First-principles data

[PBEsol on HSE06 geometries] ordered Hf0.5Zr0.5O2 in Pc, No. 7, F atom occupying an O lattice site paired with an Y atom occupying a Hf lattice site, polar orthorhombic phase, Hf and Zr in alternate (001) planes, charge -1, spin 1/2, on the O site with 1 Hf and 2 Zr at a mean 2.11 Å, about C1 symmetry, nucleus: O with 2 Zr at 2.03 to 2.22 Å, 1 Hf at 2.11 Å and 1 Y at 3.00 Å, 2.22 Å from the atom with the most spin (remark: this charge is never the stable one): isotropic ¹⁷O hyperfine constant A_iso = -2.97 MHz, ¹⁷O dipolar hyperfine coupling T (A∥ = a_iso + 2T) = -3.52 MHz, quadrupolar coupling constant χ of oxygen-17 = 1.16 MHz, local spin population from Voronoi analysis = 0.052 electrons
[r2SCAN on HSE06 geometries] monoclinic HfO2, Ca atom occupying a Hf lattice site paired with a W atom occupying a Hf lattice site, charge +1, spin 1/2, about C1 symmetry, nucleus: O with 3 Hf at 2.04 to 2.19 Å, 2.8 Å from the atom with the most spin (remark: this charge is never the stable one; in a test radical the isotropic part was over 25% off the all-electron value): isotropic ¹⁷O hyperfine constant A_iso = -10.3 MHz, ¹⁷O dipolar hyperfine coupling T (A∥ = a_iso + 2T) = -9.23 MHz